DFT results

Within r2SCAN on r2SCAN+rVV10 geometries, a surface W atom (bonded to 10 W, and to F of the adsorbate; 0.1 Å above the adsorbate-free surface's top heavy atom; one of 3 alike) beside intact adsorbed SiF4 on adsorbate-free W (110) facet (θ = 0.88 nm⁻²) (remark: partly dissociated, with a bond stretched by over 18%; at best metastable, as a reacted form is lower) is found to have a net Bader charge of the tungsten atom in the ground state of 0.32 e, a QTAIM charge of W in the presence of the core hole, including the hole's charge of -0.24 e and an initial-state W 4f7/2 CLS range over like atoms (max − min) of 0.25 eV.